With ωB97X-D3(BJ), we obtain for the product complex of the gas-phase protolysis Ir(EtCp)(CO)2 + CH3OH → Ir(CH3O)(CO)2 + EtCpH (singlet; EtCpH: 1-ethylcyclopentadiene) a Ir-C distance (bond that the reaction breaks) of 2.28 Å, a Ir-C Mayer bond order (bond that the reaction breaks) of 0.83, a H-O distance (bond that the reaction breaks) of 4.58 Å, a H-O Mayer bond order (bond that the reaction breaks) of 0.00, a Ir-O distance (bond that the reaction forms) of 1.97 Å and a Ir-O Mayer bond order (bond that the reaction forms) of 0.66.